First-principles data

formula	symmetry	system	theory	result
TaNbP2	P-6m2	-	PBEsol	lattice constant a 3.287 Å; lattice constant c 6.639 Å; density 8.976 g/cm³; mean distance to the nearest neighbour 2.521 Å; shortest distance between two atoms 2.520 Å
Ge$_{2}$SiN$_{4}$	No. 122	-	PBEsol	lattice constant a 6.731 Å; lattice constant c 6.613 Å
cuprite red copper oxide	-	Co incorporated on the Cu sublattice, 1 out of 16	PBEsol	lattice constant a 4.221 Å; mean distance from the doped site to its 2 nearest neighbours 1.803 Å; change in volume per atom -0.421 %
ScIn$_{3}$N$_{4}$	No. 221	C incorporated on the N sublattice (next to 4 In and 2 Sc), 12.5% C-doped	PBEsol	lattice constant a 4.621 Å; mean distance from the doped site to its 6 nearest neighbours 2.304 Å; change in volume per atom 1.095 %